crystal & space group & case & functional & result \\
\hline
Al3 Cu1 Ni2(100) surface & P4/mmm & half a plane of Al termination above Ni2Cu & r²SCAN & outward relaxation of surface Al atoms relative to the slab center -0.08 angstrom \\
EuC2 & I4/mmm & (101) surface, ending in half a plane of C over half a plane of C and Eu & r²SCAN & outward relaxation of surface C atoms relative to the slab center -0.43 angstrom \\
Ba1 H3 Na1 Pd1(10-10) surface & P63/mmc & BaPdH termination above 2 H & r²SCAN & outward relaxation of surface Ba atoms relative to the slab center -0.12 angstrom; outward relaxation of surface Pd atoms relative to the slab center -0.54 angstrom; outward relaxation of surface H atoms relative to the slab center -0.03 angstrom \\
Ca3MgSi2O8 & P21/c & (100) surface, ending in O (out of CaO2) over CaO (out of CaO2) and Si & r²SCAN & outward relaxation of surface O atoms relative to the slab center -0.39 angstrom \\
Ba3 Nb16 O23(010) surface & Cmmm & BaO5 termination above 2 Nb & r²SCAN & outward relaxation of surface O atoms relative to the slab center -0.01 angstrom; outward relaxation of surface Ba atoms relative to the slab center -0.19 angstrom \\
Cu(SCN)2 & P-1 & (001) surface, ending in S over C & r2SCAN+rVV10 & outward relaxation of surface S atoms relative to the slab center 0.02 angstrom \\
hexagonal molybdenum disilicide(10-11) surface & - & half a plane of Si termination above Si & r²SCAN & outward relaxation of surface Si atoms relative to the slab center -0.11 angstrom \\
Cs3TbF6 & Fm-3m & (100) surface, ending in half a plane of Cs over F & r²SCAN & outward relaxation of surface Cs atoms relative to the slab center -0.82 angstrom \\
double perovskite Sr2YSbO6(010) surface & - & O termination above O and SrO & r²SCAN & outward relaxation of surface O atoms relative to the slab center -0.36 angstrom \\
Al1 Pt1 Tb1(001) surface & Pnma & Tb termination above Pt & r²SCAN & outward relaxation of surface Tb atoms relative to the slab center -0.04 angstrom \\
Li3 Mn1 N3 Sr1(10-14) surface & R-3 & Li (out of LiN) termination above N (out of LiN) and Li & r²SCAN & outward relaxation of surface Li atoms relative to the slab center -0.20 angstrom \\
Ge3 Ni2 O8(001) surface & C2/m & half a plane of Ge termination above O & r2SCAN+U & outward relaxation of surface Ge atoms relative to the slab center -1.54 angstrom \\
B2 Ce3 N4(001) surface & Immm & Ce termination above 2 N & r²SCAN & outward relaxation of surface Ce atoms relative to the slab center -0.18 angstrom \\
Au2 Ga4 Sc3(001) surface & C2/m & Ga termination above Sc & r²SCAN & outward relaxation of surface Ga atoms relative to the slab center 0.07 angstrom \\
S8 Ti5(11-1) surface & C2/m & 2 S termination above 2 Ti & r²SCAN & outward relaxation of surface S atoms relative to the slab center 0.06 angstrom \\
Nb6 Sb1 Te1(110) surface & Pm-3 & half a plane of SbTe termination above 2 Nb & r²SCAN & outward relaxation of surface Sb atoms relative to the slab center -0.07 angstrom; outward relaxation of surface Te atoms relative to the slab center -0.04 angstrom \\
P1 Ru1 S1(100) surface & P21/c & S termination above Ru & r²SCAN & outward relaxation of surface S atoms relative to the slab center -0.06 angstrom \\
Cu1 La2 Pt3 Si4(112) surface & P-4m2 & PtSi termination above La2PtCuSi2 & r²SCAN & outward relaxation of surface Si atoms relative to the slab center -0.23 angstrom; outward relaxation of surface Pt atoms relative to the slab center -0.34 angstrom \\
rock salt yttrium antimonide(100) surface & Fm-3m & YSb termination above YSb & r2SCAN+rVV10 & outward relaxation of surface Sb atoms relative to the slab center 0.11 angstrom; outward relaxation of surface Y atoms relative to the slab center -0.11 angstrom \\
Ga3 Ir1(111) surface & P42/mnm & half a plane of Ga termination above Ga & r²SCAN & outward relaxation of surface Ga atoms relative to the slab center -0.76 angstrom \\
Er1 Hg3(10-10) surface & P63/mmc & 2 Hg termination above ErHg & r²SCAN & outward relaxation of surface Hg atoms relative to the slab center -0.03 angstrom \\
SrPdGe2Si & I4mm & (100) surface, ending in SrPdGe2Si over SrPdGe2Si & r²SCAN & outward relaxation of surface Sr atoms relative to the slab center -0.05 angstrom; outward relaxation of surface Pd atoms relative to the slab center -0.18 angstrom; outward relaxation of surface Si atoms relative to the slab center -0.11 angstrom \\
marcasite-type cobalt diantimonide(101) surface & - & Sb termination above Co & r²SCAN & outward relaxation of surface Sb atoms relative to the slab center -0.16 angstrom \\
Na(CH4ON2)Cl·H2O(100) surface & C2 & H termination above H and N & r2SCAN+rVV10 & outward relaxation of surface H atoms relative to the slab center -0.49 angstrom \\
CoSbS (cobalt antimony sulfide) & P213 & (100) facet, SbS termination above Co & r²SCAN & outward relaxation of surface S atoms relative to the slab center -0.17 angstrom; outward relaxation of surface Sb atoms relative to the slab center 0.02 angstrom \\
Bi2 Fe1 Tb6(10-10) surface & P-62m & Tb termination above Bi and Tb & r2SCAN+rVV10 & outward relaxation of surface Tb atoms relative to the slab center -0.24 angstrom \\
A15 chromium(110) surface & - & half a plane of Cr termination above Cr & r²SCAN & outward relaxation of surface Cr atoms relative to the slab center -0.28 angstrom \\
C4 Ti2 V3(31-2) surface & C2/m & C4 Ti2 V3 termination above C4 Ti2 V3 & r²SCAN & outward relaxation of surface Ti atoms relative to the slab center -0.02 angstrom; outward relaxation of surface C atoms relative to the slab center 0.08 angstrom; outward relaxation of surface V atoms relative to the slab center -0.15 angstrom \\
CaSnO3 & Imma & (121) surface, ending in 2 O over O & r²SCAN & outward relaxation of surface O atoms relative to the slab center -0.12 angstrom \\
Co1 Pd3(100) surface & P4/mmm & half a plane of Pd termination above CoPd & r²SCAN & outward relaxation of surface Pd atoms relative to the slab center -0.14 angstrom \\
Mg3Ir3Si8 & F-43m & (110) surface, ending in MgSi2 over 2 Ir and 4 Si & r²SCAN & outward relaxation of surface Si atoms relative to the slab center -0.03 angstrom; outward relaxation of surface Mg atoms relative to the slab center -0.11 angstrom \\
Al8 Ce1 Cr4(110) surface & I4/mmm & half a plane of Cr termination above 2 Al & r²SCAN & outward relaxation of surface Cr atoms relative to the slab center -0.14 angstrom \\